compound & space group & case & functional & remark & result \\
\hline
corundum (aluminum(III) oxide) & - & Ge incorporated on the Al sublattice adjacent to La incorporated on the Al sublattice & HSE06 & shallow levels aren't counted & highest stable charge state 3 e \\
2H-MoS2 & P63/mmc & O on S's site next to P on S's site & HSE06 & shallow levels aren't counted & highest stable charge state 0 e; lowest stable charge state -1 e \\
m-hafnium(IV) oxide & - & Ca incorporated on the Hf sublattice adjacent to Cu in an interstitial position & HSE06 & shallow levels aren't counted & highest stable charge state 2 e; lowest stable charge state -3 e \\
ZB gallium monoarsenide & - & antisite Ga on the As sublattice adjacent to N incorporated on the As sublattice & HSE06 & shallow levels aren't counted & highest stable charge state 1 e; lowest stable charge state -2 e \\